{"compound": "Y₂Sb (101) surface", "space_group": "P4/nmm, tetragonal", "system": "11.7-Å-thick slab", "method": "DFT (r2SCAN)", "γ_surf [J/m^2]": 1.33}
{"compound": "Ag₅F₆ (010) surface", "space_group": "C2/m, monoclinic", "system": "14.6-Å-thick slab", "method": "hybrid DFT (HSE06)", "remark": "doubtful: it includes the strain energy of another functional's geometry", "γ_surf [J/m^2]": 0.50}